Computed values

Compound & System & Functional & Remark & Result \\
\hline
atomic oxygen on clean p(2×2)-reconstructed Ge(100) with asymmetric dimers & coverage 0.78 per nm² & r2SCAN+rVV10 & a bond of the surface opens & net Bader charge on the adsorbate -1.25 e; vacuum level shift on adsorption 0.05 eV; magnitude of the adsorbate's Hirshfeld spin moment 0.00 μB \\
RuCp2 adsorbed on chlorinated rutile TiO2(110), with 2.6 terminal Cl and 2.6 bridging Cl per nm² & coverage 0.87 per nm², intact & r2SCAN+rVV10 & the gap nearly closes, so it's sensitive to the cell and method & net Bader charge on the adsorbate 0.16 e; vacuum level shift on adsorption -0.85 eV \\
Mo((CH3)3CN)2 adsorbed on Mo(110) & - & rev-vdW-DF2 & a ligand is bound by another atom than usual & net Bader charge on the adsorbate -1.57 e; work function change on adsorption (one adsorbate per 1.75 nm²) -1.14 eV; highest harmonic wavenumber of the adsorbate 3001 cm-1 \\
surface-bound Al(N(CH$_{3}$)$_{2}$)2 on RhAl (110), Al/Rh-terminated & - & rev-vdW-DF2 & - & net Bader charge on the adsorbate 0.34 e; work function change on adsorption (one adsorbate per 1.01 nm²) -1.22 eV; highest harmonic wavenumber of the adsorbate 2981 cm-1 \\